DFT results

| compound | case | functional | remark | relaxation volume (charge +2, Fermi level at the valence band top) [Å³] | relaxation volume (charge +2, Fermi level at the conduction band bottom) [Å³] | slope of the formation energy with tensile biaxial strain in the (001) plane (charge +2, Fermi level at the valence band top) [meV/%] | slope of the formation energy with tensile strain under uniaxial stress along [100] (charge +2, Fermi level at the valence band top, minimum over orientations) [meV/%] | slope of the formation energy with tensile strain under uniaxial stress along [100] (charge +2, Fermi level at the valence band top, maximum over orientations) [meV/%] |
|---|---|---|---|---|---|---|---|---|
| β-Si3N4 | Si interstitial, minimum-energy configuration at every charge state | DFT (r2SCAN) | not checked against measurements | 4.5 | 9.2 | -211 | -70 | -49 |